* SiI2N(CH3)2 adsorbed on the silicon-terminated (021) face of the C49 polymorph of TiSi2 (a axis shortest, b axis longest): r2SCAN+rVV10//rev-vdW-DF2 (remark: the same calculation in rev-vdW-DF2 missed its lab check; some starts fell apart, so it may be short-lived) formation energy (against CH4(g), NH3(g), SiH4(g), HI(g) and H2(g)) -1.34 eV
* gas-phase reaction Rh(hfac)(CO)2 → Rh(CO)2 + hfac, hfac: hexafluoroacetylacetonato: a collision-limit estimate on ωB97M-V//PBE0-D3(BJ) (remark: not checked against measurements) log10 of an upper bound on the high-pressure rate constant in s⁻¹ (200 °C) -25.3, log10 of an upper bound on the high-pressure rate constant in s⁻¹ (300 °C) -17.0, log10 of an upper bound on the high-pressure rate constant in s⁻¹ (400 °C) -11.2
* amorphous In-Ga-Zn oxide (In:Ga:Zn = 10:1:1), In atom (neighbours O at 2.05, 2.15, 2.16 and 2.18 Å; H at 1.84 Å; nearest metal In at 3.21 Å; 1.84 Å from the defect) at interstitial H (charge -1; as H on metal; nearest metals In at 1.8 Å, In at 1.9 Å, Ga at 3.1 Å, Ga at 3.3 Å and In at 3.3 Å): HSE06 on r2SCAN geometries (remark: such values missed their lab check, which had only other elements; a learned potential made the glass; usually not the lowest form at this charge; includes a lasting rearrangement of the glass) quadrupole coupling C_Q of ¹¹⁵In 219 MHz, field-gradient asymmetry η 0.82
* α-quartz SiO2(0001) with 9.7 geminal silanols per nm², O atom (bonded to O and Si of the surface) of adsorbed atomic O, coverage 0.70 per nm²: PBEsol ΔSCF on r2SCAN+rVV10 geometries (remark: its lab check passed, but had no case like this; at best metastable, as a reacted form is lower; a bond of the surface opens; less sure, as electrons probably drifted into a level that the hole pulls down) core-level O 1s binding energy (from the vacuum level of the adsorbate-free surface, calibrated to one measured line) 538.94 eV, core-level O 1s binding-energy shift (relative to the substrate's own line) 0.96 eV
* the reaction SiH2N(CH3)2* → N(CH3)2* + SiH2* on Si-terminated HfSi(210) (axes b < c < a): RPBE//rev-vdW-DF2 (remark: not checked against measurements) reaction energy (each species adsorbed separately) 0.21 eV
* Cu2O(100) slab with 5.6 bridge-bonded OH per nm² (native Cu oxide model), MoO2Br2 adsorbed, 1.43 nm² periodic slab, gas held at 10 Pa: transition-state theory on rev-vdW-DF2//r2SCAN+rVV10 (remark: not checked against measurements; an electron probably moves on adsorption; its electronic state is in doubt) log10 of the equilibrium fractional coverage by the intact molecule, ignoring reactions (250 °C) -5.9
* H2O2-induced oxidation in water of the Ge–Si linkage in a Ge(SiH3)(OH)2–SiH3 cluster representing SiGe, 6 additional explicit water molecules, 1 M etchant, stepwise oxidation: ωB97M-V/SMD//B3LYP-D4 (remark: this method missed its lab check; ωB97M-V's barriers for Ge and SiGe are far above those from measured etch rates) Gibbs energy barrier at 25 °C (largest rise from the reactants or any minimum reached first) 82.3 kJ/mol, log10 of the Eyring rate per bond in s⁻¹ (25 °C, 1 mol/L of etchant) -1.6, log10 of the second-order Eyring rate constant per bond in L mol⁻¹ s⁻¹ (25 °C, dilute limit) -1.6
* rock salt Ga0.75Sc0.25N with compensating vacancies on 4.17% of the cation sites and compensating vacancies on 4.17% of the N sites, stress-free, one quasi-random Ga34Sc12N46 cell: DFT-r2SCAN (remark: the same calculation in HSE06 missed its lab check) theoretical band gap (counting any defect levels) 1.92 eV
* reaction ScCl2(NCO)(g) → ScCl2(g) + NCO(g): B2GP-PLYP-D3(BJ)//ωB97X-D3(BJ) (remark: not checked against measurements) bond dissociation energy at 0 K 5.51 eV
* CH3C(O)CHCCHC(ads) → CH2C(O)CHCCHC(ads) + H(ads) on the Ir(111) surface: RPBE//rev-vdW-DF2 activation barrier from the adsorbed reactant 1.13 eV
* the aqueous cleavage of the Si-N bond of Si(NH2)3-N(SiH3)2 (a cluster model of silicon nitride) by HF2⁻ with NH4⁺, 3 further explicit waters, etchant at 1 mol/L, its parts already together, associative path: ωB97M-V/SMD//B3LYP-D4 (remark: this method missed its lab check) electronic energy of the third intermediate relative to the separated reactants (adduct) -133.0 kJ/mol, electronic energy of the fourth transition state relative to the separated reactants (Si-N breaks and H transfer) -43.4 kJ/mol, electronic energy of the product complex relative to the separated reactants -133.0 kJ/mol
* interstitial Cl in amorphous InGaZnO4 (cooled at 3 K/ps), at a site where it rests at charge -1 as a chloride ion, with Cl bonded to Ga at 2.47 Å, In at 2.55 Å, Zn at 2.75 Å, Fermi level at the conduction band minimum, against ½Cl2: DD-PBE0 (remark: a learned potential made the glass; not checked against measurements; one site in one model; includes a lasting rearrangement of the glass) formation energy (charge -1) -1.12 eV
* cubic SrTiO3 in Pm-3m, Li on Sr's site, with the pure elements as reservoirs: DFT-HSE06 (remark: not checked against measurements) formation energy with Fermi level in mid gap 3.84 eV, most stable charge with Fermi level in mid gap -1 e, formation energy with Fermi level at valence band top (charge +1) 4.13 eV, formation energy with Fermi level at valence band top (charge -1) 5.50 eV
* amorphous InGaZnO_x (In/Ga/Zn molar ratio 3/1/2), In atom (with a share of the trapped electrons; neighbours O at 2.10, 2.19, 2.20 and 2.37 Å; nearest metal In at 2.96 Å; 2.75 Å from the defect) at interstitial H (charge -1; as a hydroxyl; nearest metals In at 2.7 Å, In at 2.8 Å, In at 2.8 Å, Ga at 2.9 Å and Zn at 3.3 Å): DFT-r2SCAN (remark: not checked against measurements; a learned potential made the glass; it may ionize in a larger cell; metals trap two of the electrons, and in HSE06 such forms are almost never as stable as charge +1; without the cell's charged background, about 0.2 eV higher per unit of positive charge; with the core hole its sign may differ) initial-state In 1s binding-energy shift (relative to its element's mean in the defect-free film) 0.18 eV, initial-state In 1s binding-energy shift (relative to the same atom without the defect) 0.42 eV
* fcc Rh(100) after random deposition of 7.8 C atoms per nm² and a subsequent anneal, configurational average (2 samples), supercell area A = 116 Å²: PBEsol + Boltzmann transport (remark: the same calculation in r2SCAN missed its lab check) diffuseness 1 - p of electron scattering (share of drift momentum lost, 0 if specular) 0.656, added resistivity times thickness per surface of a thick film 4.40 μΩ cm nm
* originally adsorbate-free bixbyite Y2O3(111) following oxygen-to-chlorine exchange (6.2 O removed per nm², 2 Cl added per O removed), in-plane supercell area: 1.94 nm2: r2SCAN+rVV10 (remark: a rebuilt layer, which a real surface needn't reach; from a provisional projection) mean Cl-Y ICOHP (added Cl bonded to 3 Y) -2.51 eV, mean Cl-Y bond order ICOBI (added Cl bonded to 3 Y) 0.36
* wurtzite cadmium sulfide in P63mc, no. 186, B_S: DD-RSH-CAM distance from the B atom to its nearest neighbour, S (charge +3) 1.84 Å, displacement of the B atom from the lattice site (charge +3) 2.73 Å, distance from the B atom to its nearest neighbour, S (charge +1) 1.83 Å, displacement of the B atom from the lattice site (charge +1) 2.94 Å, distance from the B atom to its nearest neighbour, Cd (charge -1) 2.27 Å, displacement of the B atom from the lattice site (charge -1) 0.06 Å
* amorphous phase of HfSiO4, reaction Hf-O + H2 → Hf-H + H-O of one molecule with one Hf-O bond, one bond selected for low TS and product energies, r = 1.94 Å, CN(attacked Hf) = 7 O, CN(leaving O) = 2 Hf, angle at the leaving atom 122°: r2SCAN+rVV10 (remark: this method missed its lab check on reaction energies; a learned potential made the glass; other bonds change too; the search is unsure in glasses with a metal; the attacked bond doesn't fully break) reaction energy (from the free gas and the empty glass, negative if favourable) 0.17 eV
* t-ZrO2 (112) slab in vacuum (P42/nmc, 8 cation layers), planes indexed using lattice constants 3.6, 3.6, 5.2 Å, after adsorption of 1 NH3 on each face of the 37 Å² cell: LDA on r2SCAN+rVV10 geometries (remark: not checked against measurements; it may have no barrier to the lower form; only metastable) surface energy (mean of both faces, relative to the crystal and free NH3 at 0 K) 1.09 J/m², energy relative to the bulk monoclinic (P21/c) phase and free NH3 at 0 K 370.3 meV per cation, energy change from the bare film (per NH3 taken up, negative if favorable) -1.625 eV
* clean W(110) vs. amorphous SiO2 with 4.1 OH/nm², initial uptake of HfCl4 after the inhibitor isopropanol (100 Pa; a layer with a one-molecule gap in each cell wherever it stays), precursor pressure of 10 Pa: transition-state theory on r2SCAN+rVV10 (no better than guessing on published processes) (remark: this method missed its lab check on sticking probabilities; first steps on ideal surfaces, not a film's selectivity; one patch of a glass that a learned potential made; the slab has a lower form; this approach missed its lab check on selectivity; uptake on SiO2 is rough; uptake on W(110) is rough) log10 of the uptake rate on W(110) over that on SiO2 (150 °C) 0.0, log10 of the uptake rate on W(110) over that on SiO2 (250 °C) 0.0, log10 of the uptake rate on W(110) over that on SiO2 (350 °C) 0.0
* CuAu-ordered Ga0.5Al0.5As, Zn_Al, atomically ordered alloy: DD-RSH-CAM distance from the Zn atom to its nearest neighbour, As (charge 0) 2.45 Å, displacement of the Zn atom from the lattice site (charge 0) 0.02 Å, distance from the Zn atom to its nearest neighbour, As (charge -1) 2.46 Å, displacement of the Zn atom from the lattice site (charge -1) 0.01 Å
* bond-breaking step that turns adsorbed AlF2I into adsorbed AlF2 plus iodine adatom on Al/Ni-terminated NiAl(110): RPBE//rev-vdW-DF2 (remark: a bond is so stretched that an adsorbate may be little more than its pieces) activation barrier from the adsorbed reactant 0.09 eV
* amorphous Ta2O5 with 4.7 OH per nm², reaction C5H7O2* + H2 → Hacac + H* at a full inhibitor layer of acetylacetone (enol) (bound by Hacac + OH* → C5H7O2* + H2O; 3.1 per nm²), 1.27 nm² cell: r2SCAN+rVV10 (remark: one patch of a glass that a learned potential made; the slab has a lower form) H-O distance at the transition state (a bond that the reaction forms) 1.27 Å, H-Ta distance at the transition state (a bond that the reaction forms) 1.98 Å, H-H distance at the transition state (a bond that the reaction breaks) 0.92 Å, O-Ta distance at the transition state (a bond that the reaction breaks, shorter of two) 2.05 Å, O-Ta distance at the transition state (a bond that the reaction breaks, longer of two) 3.54 Å, lower bound on the transition state's imaginary frequency 221 cm-1
* Al2O3 film on the Al0.25Ga0.75N(0001) substrate, O atom (bonded to 3 Al at 1.73 to 1.89 Å; 2.7 Å from the defect's centre; 5.2 Å into the amorphous Al2O3 from the interface at the Ga face (0001) of Al0.25Ga0.75N) at an O vacancy (charge +2; 3.2 Å into the amorphous Al2O3 from the interface at the N face (000-1) of Al0.25Ga0.75N) in a stack: r2SCAN ΔSCF on HSE06 geometries (remark: atoms' shifts narrowly missed their lab check; one small model of the interface; the glass has partly ordered; includes a wider rearrangement of the stack; atoms move off their sites) core-level O 1s binding-energy shift (relative to the mean line inside the amorphous Al2O3 without the defect) 1.53 eV